{"formula": "amorphous indium gallium oxide with an atomic In:Ga ratio of 1:5", "case": "Ga atom (bonded to 4 O at 1.81 to 1.88 Å) (the lower in coupling of 2 such), defect-free, quenched sample 8", "xc": "r2SCAN with semicore states", "remark": "such values missed their lab check; a learned potential made the glass", "⁷¹Ga quadrupolar coupling constant C_Q [MHz]": 15.2}
{"formula": "amorphous Ga2O3 (a-Ga2O3)", "case": "Ga atom (bonded to 5 O; 3.53 Å from the defect) at interstitial H (charge -1; as H on metal; nearest metals Ga at 1.7 Å, Ga at 1.9 Å, Ga at 2.8 Å, Ga at 3.2 Å and Ga at 3.3 Å)", "xc": "r2SCAN", "remark": "such values missed their lab check; a learned potential made the glass; usually not the lowest form at this charge", "⁷¹Ga quadrupolar coupling constant C_Q [MHz]": -25.7, "quadrupole asymmetry parameter η": 0.64}